DFT results

HgZn4SeTe4 (Cm)
functional: mBEEF
remark: doubtful: it includes the strain energy of another functional's geometry
formation energy: -0.49 eV/atom

Pb5Bi2OSe (P4/mmm)
functional: GGA-PBEsol
formation energy: -0.26 eV/atom

Sb4SeS2 (R-3m)
functional: LDA
remark: doubtful: it includes the strain energy of another functional's geometry
formation energy: -0.17 eV/atom

SnZrMoSe6 (P3m1)
functional: MACE-MPA-0 (machine-learned potential)
remark: doubtful: it includes the strain energy of another functional's geometry
formation energy: -0.63 eV/atom

Al2SSe2 (Cc)
functional: HSE06
remark: doubtful: it includes the strain energy of another functional's geometry
formation energy: -1.05 eV/atom

ScCo5 (P6/mmm)
functional: GGA-PBEsol
formation energy: -0.10 eV/atom

Mg2STe (Cm)
functional: LAK
remark: doubtful: it includes the strain energy of another functional's geometry
formation energy: -1.25 eV/atom

RbAuF6 (R-3)
functional: LDA
remark: doubtful: it includes the strain energy of another functional's geometry
formation energy: -1.67 eV/atom

Y4Au2ZnGa (R-3m)
functional: LDA
remark: doubtful: it includes the strain energy of another functional's geometry
formation energy: -0.68 eV/atom

Ag7AuGa2Sb (Cm)
functional: LDA
remark: doubtful: it includes the strain energy of another functional's geometry
formation energy: 0.01 eV/atom

CsAuS2O8 (P-1)
functional: r²SCAN
formation energy: -1.38 eV/atom

CaYCo2Ga (Imm2)
functional: r2SCAN-L
remark: doubtful: it includes the strain energy of another functional's geometry
formation energy: -0.20 eV/atom

ZrPd6Ga (Amm2)
functional: r²SCAN
formation energy: -0.68 eV/atom

InMnGaCl6 (P312)
functional: GGA-PBEsol
formation energy: -1.03 eV/atom

BiNbO4 (P2/c)
functional: vdW-DF2
remark: doubtful: it includes the strain energy of another functional's geometry
formation energy: -2.40 eV/atom

AlAg3Cu4 (Pmm2)
functional: PET-OMat-S (machine-learned potential)
formation energy: 0.02 eV/atom